Calculated properties

## PEt3 adsorbed on α-cristobalite SiO2(101) with 4.9 single silanols per nm², molecular adsorption, coverage 0.61 nm⁻²
r2SCAN+rVV10 results
surface preparation energy (distortion to the adsorption geometry): 0.17 eV
ΔE_def of the adsorbate: 0.04 eV
adsorbate-surface interaction energy relative to the deformed fragments: -1.07 eV
nonlocal dispersion contribution to the adsorption energy: -0.35 eV

## RuCp2 adsorbed on Si(110), with one H on each top Si atom, molecular adsorption, coverage 0.80 nm⁻²
r2SCAN+rVV10 results
surface preparation energy (distortion to the adsorption geometry): 0.00 eV
ΔE_def of the adsorbate: 0.00 eV
adsorbate-surface interaction energy relative to the deformed fragments: -0.39 eV
nonlocal dispersion contribution to the adsorption energy: -0.32 eV